We ran MACE-MPA-0 (machine-learned potential) on SiSe2 (P-3m1) (remark: doubtful: it includes the strain energy of another functional's geometry) and found that its ΔE relative to C2221 is 4.39 meV per atom.